## Si₄O₅N₂ on (001)-oriented Si, Si dangling bond (backed by three Si, a centre of the Pb family) near the interface, 0.9 Å into the Si from interface 1, total charge -1, reaction: Si-H → bare Si + H in a nearby bond
HISS results
remark: one path at one site in one model; an end point may not be fully relaxed; more than one step, with one saddle converged; the same calculation in HSE06 missed its lab check
energy of the transition state relative to the neutral passivated site alone and an electron at the conduction edge of Si: 3.00 eV